Calculated properties

SOGGA gives cubic BaSi2 ((001) plane strained biaxially by -2.4%) a strain-induced change in total energy of 8.422 meV atom⁻¹ and an average in-plane stress (σxx + σyy)/2 (tensile > 0) of -2.296 GPa.

PBEsol predicts that InGa4AlNP5 (Cm) has a speed of sound (longitudinal, polycrystalline) of 6.090 km s⁻¹, an isotropic aggregate VS of 3.450 km s⁻¹ and a θD^el of 426.0 K.

HSE06 gives scandium yttrium aluminum nitride (Sc4YAlN6) (Amm2) a calculated direct gap Eg,dir of 1.351 eV.

HSE06 gives B3N2Sb (P3m1) a calculated Eg of 0.00 eV.